Computed values

Formula & System & Method & Remark & Stable charge across the gap of 4H-SiC [e] \\
\hline
near-interface C dangling bond (three C–Si back bonds) in model 2 of polar-face 4H-SiC/SiO2 after F addition & interface 2 (SiO2 on the carbon face, (000-1), of 4H-SiC), 0.9 Å into the 4H-SiC & DFT-r2SCAN & one site in one model; shallow levels aren't counted; a lower structure may be missing & 0.00 \\